Calculations on Ta(NtBu)(NMe2)3 adsorbed on bare Cu(111) (molecular adsorbate, areal density 0.67 nm⁻²) with vdW-DF2 (remark: the same calculation in r2SCAN+rVV10 missed its lab check) yield an adsorption energy (negative if bound) of -0.51 eV.